First-principles data

| Compound | System | Functional | Remark | Result |
|---|---|---|---|---|
| parallel bilayer of GaSe-type InS on SnSe2 in AbC CaaC stacking | sites lettered from the bottom, anions in capitals, strained to a common lattice | DFT-LDA | not checked against measurements | energy relative to AbC AbbA stacking 82.78 meV per unit cell; d_int (distance between the layers' facing atomic planes) 3.653 Å; potential step (top vacuum minus bottom vacuum) 10.5 mV |
| bilayer of GaSe-type Ga2SeTe (Se-Ga-Ga-Te from the bottom) on ZrSe2 in AbC BccB stacking | sites lettered from the bottom, anions in capitals, strained to a common lattice | optB86b-vdW | not checked against measurements; rough, as the gap is nearly or fully closed; sensitive to the choice of valence shells | energy relative to AbC AbbA stacking 23.93 meV per unit cell; d_int (distance between the layers' facing atomic planes) 3.189 Å |
| bilayer of GaSe-type Ga2SSe (Se-Ga-Ga-S from the bottom) on SnS2 midway between AbC AbbA and AbC BccB stacking | sites lettered from the bottom, anions in capitals, strained to a common lattice | DFT-LDA | not checked against measurements | energy relative to AbC AbbA stacking 17.17 meV per unit cell; d_int (distance between the layers' facing atomic planes) 3.102 Å; potential step (top vacuum minus bottom vacuum) -120.5 mV |
| bilayer of GaSe-type GaInSe2 (Se-Ga-In-Se from the bottom) on ZrSe2 in AbC CaaC stacking | sites lettered from the bottom, anions in capitals, strained to a common lattice | optB86b-vdW | not checked against measurements; sensitive to the choice of valence shells | energy relative to AbC AbbA stacking 88.29 meV per unit cell; d_int (distance between the layers' facing atomic planes) 3.693 Å |